| formula | space group | theory | average volume per atom [Å3/atom] |
|---|---|---|---|
| C2Ge4PbSi5 | Cm | r²SCAN | 19 |
| Ag2ZnSiS4 | Pc | GGA-PBEsol | 20 |